GdPb2SbO6 (C2/m) / hybrid DFT (HSE06) / theoretical least direct gap 3.44 eV / theoretical band gap with spin-orbit coupling 2.97 eV
MgCu6OF11 (P1) / r2SCAN+U / nearest neighbours (Cu–O) 1.88 Å / nearest neighbours (Cu–F) 1.89 Å / nearest neighbours (Mg–F) 1.95 Å
Ag2Mg10Y (Fmmm) / DFT (r2SCAN) / field gradient Vzz (Y) 0.64 ×10²¹ V/m² / field gradient's asymmetry (Y) 0.10 / field gradient Vzz (Ag) 4.08 ×10²¹ V/m² / field gradient's asymmetry (Ag) 0.83
platinum triiodide (PtI3) (C2/c) / r2SCAN+rVV10 / electron density of states mass 0.41 m_e / effective density of conduction states at 300 K 6.5e+18 per cm³ / distance to the next conduction band 0.44 eV / hole mass 2.4 m_e / hole density of states mass 3.6 m_e / effective density of valence states at 300 K 1.7e+20 per cm³
ZnNaKS2 (C2/c) / r2SCAN+rVV10 / electrons per atom (filled shells, K 3p) 6.0 / band centre from the valence band top (filled shells, K 3p) -13.35 eV / electrons per atom (filled shells, Zn 3d) 10 / band centre from the valence band top (filled shells, Zn 3d) -5.69 eV / electrons per atom (filled shells, S 3p) 5.3 / band centre from the valence band top (filled shells, S 3p) -1.48 eV
PtNa2Br4 (I4/mmm) / r2SCAN+rVV10 / quadrupole coupling size (Br) 280 MHz / highest NQR line (Br) 140 MHz
Ga5Ni3Ca2 (Ibam) / DFT (r2SCAN) / volume 17 Å³ per atom
BiBa6As2Br3 (C2/m) / r2SCAN+rVV10 / energy above hull 26 meV/atom / cohesive energy 4.03 eV/atom / density 4.97 g/cm³ / formation energy with spin-orbit coupling -1.817 eV/atom